Cl/Mo(110) at a coverage of 4.8 atoms/nm², recoil ejection of MoCl2 from the surface, 9.885 eV outward recoil normal to the surface applied to all of MoCl2 including shared ligands, one trajectory, 10 Mo-Mo and 4 Cl-Mo bonds to the surface, Mo 1.82 Å below the highest atom, A = 0.84 nm², T = 0 K
functional: r²SCAN molecular dynamics
outward z-displacement of MoCl2 at time 197.96 fs: 3.51 Å
outward z-displacement of MoCl2 at time 264.94 fs: 4.01 Å